## Ba3B6O11(OH)2 (Pc)
DFT (r2SCAN) results
mean on site force constant (Ba): 102 N/m
mean on site force constant (H): 243 N/m
mean on site force constant (B): 554 N/m
mean on site force constant (O): 385 N/m

## LN-type ZnTiO3
DFT (r2SCAN) results
mean on site force constant (Zn): 137 N/m
mean on site force constant (Ti): 353 N/m
mean on site force constant (O): 201 N/m

## Cu2InAlSe3S (P1)
DFT (r2SCAN) results
mean on site force constant (Cu): 58 N/m
mean on site force constant (In): 143 N/m
mean on site force constant (Al): 169 N/m
mean on site force constant (Se): 140 N/m
mean on site force constant (S): 152 N/m

## BaHf4(PO4)6 (R-3)
DFT (r2SCAN) results
mean on site force constant (Ba): 87 N/m
mean on site force constant (Hf): 419 N/m
mean on site force constant (P): 1029 N/m
mean on site force constant (O): 358 N/m

## rubidium sulfide (Rb2S3) (Cmc21)
r2SCAN+rVV10 results
mean on site force constant (Rb): 35 N/m
mean on site force constant (S): 119 N/m

## copper indium molybdenum oxide (CuInMo2O8) (C2/c)
DFT (r2SCAN) results
mean on site force constant (Cu): 79 N/m
mean on site force constant (In): 232 N/m
mean on site force constant (Mo): 632 N/m
mean on site force constant (O): 225 N/m

## lanthanum cobalt germanide (LaCoGe) (P4/nmm)
DFT (r2SCAN) results
mean on site force constant (La): 101 N/m
mean on site force constant (Co): 101 N/m
mean on site force constant (Ge): 121 N/m

## mercury cadmium telluride (HgCd3Te4) (P-4m2)
r2SCAN+rVV10 results
mean on site force constant (Hg): 62 N/m
mean on site force constant (Cd): 76 N/m
mean on site force constant (Te): 105 N/m

## strontium copper phosphide (SrCuP) (P63/mmc)
DFT (r2SCAN) results
mean on site force constant (Sr): 81 N/m
mean on site force constant (Cu): 81 N/m
mean on site force constant (P): 118 N/m

## BaLaAgTe2Se (Cmcm)
r2SCAN+rVV10 results
mean on site force constant (Ag): 50 N/m
mean on site force constant (Ba): 52 N/m
mean on site force constant (La): 102 N/m
mean on site force constant (Te): 77 N/m
mean on site force constant (Se): 84 N/m

## zinc-blende BP
DFT (r2SCAN) results
mean on site force constant (B): 318 N/m
mean on site force constant (P): 371 N/m

## PbZr3O4F6 (Fm-3m)
DFT (r2SCAN) results
mean on site force constant (Pb): 77 N/m
mean on site force constant (Zr): 371 N/m
mean on site force constant (O): 219 N/m
mean on site force constant (F): 114 N/m

## strontium zinc cobalt fluoride (SrZnCoF6) (P-31c)
r2SCAN+U results
mean on site force constant (Sr): 122 N/m
mean on site force constant (Zn): 184 N/m
mean on site force constant (Co): 217 N/m
mean on site force constant (F): 97 N/m

## Lu3(SeO3)4F (P63)
DFT (r2SCAN) results
mean on site force constant (Lu): 232 N/m
mean on site force constant (Se): 567 N/m
mean on site force constant (O): 236 N/m
mean on site force constant (F): 110 N/m

## lithium holmium germanide (LiHoGe) (P-62m)
DFT (r2SCAN) results
mean on site force constant (Li): 54 N/m
mean on site force constant (Ho): 104 N/m
mean on site force constant (Ge): 102 N/m

## potassium technetium iodide (K2TcI6) (P21/c)
r2SCAN+rVV10 results
mean on site force constant (K): 20 N/m
mean on site force constant (Tc): 154 N/m
mean on site force constant (I): 56 N/m

## Ba2SeS (Pmmn)
r2SCAN+rVV10 results
mean on site force constant (Ba): 71 N/m
mean on site force constant (Se): 63 N/m
mean on site force constant (S): 57 N/m

## β-CuAlCl4
r2SCAN+rVV10 results
mean on site force constant (Cu): 49 N/m
mean on site force constant (Al): 256 N/m
mean on site force constant (Cl): 104 N/m

## erbium sulfide (ErS2) (P21/c)
DFT (r2SCAN) results
mean on site force constant (Er): 121 N/m
mean on site force constant (S): 125 N/m

## Ta2Se (P4/nmm)
r2SCAN+rVV10 results
mean on site force constant (Ta): 216 N/m
mean on site force constant (Se): 132 N/m

## gadolinium gallium oxide (Gd3GaO6) (Cmc21)
DFT (r2SCAN) results
mean on site force constant (Gd): 228 N/m
mean on site force constant (Ga): 357 N/m
mean on site force constant (O): 178 N/m

## C2H10As2N2O4 (C2/c)
r2SCAN+rVV10 results
mean on site force constant (C): 848 N/m
mean on site force constant (H): 225 N/m
mean on site force constant (As): 409 N/m
mean on site force constant (O): 211 N/m
mean on site force constant (N): 899 N/m

## strontium titanium oxide (Sr2Ti7O16) (R-3)
DFT (r2SCAN) results
mean on site force constant (Sr): 162 N/m
mean on site force constant (Ti): 302 N/m
mean on site force constant (O): 211 N/m

## CuP2O6 (C2/c)
DFT (r2SCAN) results
mean on site force constant (Cu): 211 N/m
mean on site force constant (P): 1021 N/m
mean on site force constant (O): 397 N/m

## bismuth aluminum ruthenium oxide (BiAlRuO6) (P42nm)
DFT (r2SCAN) results
mean on site force constant (Bi): 388 N/m
mean on site force constant (Al): 231 N/m
mean on site force constant (Ru): 552 N/m
mean on site force constant (O): 223 N/m

## indium ruthenium oxide (InRuO4) (P2/c)
DFT (r2SCAN) results
mean on site force constant (In): 236 N/m
mean on site force constant (Ru): 558 N/m
mean on site force constant (O): 215 N/m

## Ti2NbC (C2/m)
DFT (r2SCAN) results
mean on site force constant (Ti): 227 N/m
mean on site force constant (Nb): 105 N/m
mean on site force constant (C): 262 N/m

## NaAu(SO4)2 (P21/c)
DFT (r2SCAN) results
mean on site force constant (Na): 35 N/m
mean on site force constant (Au): 466 N/m
mean on site force constant (S): 1190 N/m
mean on site force constant (O): 372 N/m

## LiBC (P63/mmc)
DFT (r2SCAN) results
mean on site force constant (Li): 64 N/m
mean on site force constant (B): 454 N/m
mean on site force constant (C): 448 N/m

## 2Ha-TaSe2
r2SCAN+rVV10 results
mean on site force constant (Ta): 236 N/m
mean on site force constant (Se): 160 N/m

## CuInSeS (Cc)
DFT (r2SCAN) results
mean on site force constant (Cu): 57 N/m
mean on site force constant (In): 140 N/m
mean on site force constant (Se): 128 N/m
mean on site force constant (S): 139 N/m

## CuZn(OH)3Cl (P21/m)
r2SCAN+rVV10 results
mean on site force constant (Cu): 234 N/m
mean on site force constant (Zn): 138 N/m
mean on site force constant (O): 406 N/m
mean on site force constant (H): 270 N/m
mean on site force constant (Cl): 49 N/m